First-principles data

Crystal	Space group	Case	Method	Remark	Result
BaPtTeO6	P312	(10-11) surface	r2SCAN	may be polar	surface energy σ 1.06 J m-2
Tb32GaPo31	Pm-3m	-	r2SCAN+rVV10	-	E_form -1.17 eV atom⁻¹
cubic Ba2TiSnO6	Fm-3m	-	HSE06	-	calculated band gap 4.58 eV
rhombohedral Bi2SnTe4	R-3m	-	vdW-DF-cx	-	work function difference ΔΦ between the two faces of a free-standing layer 0.00 eV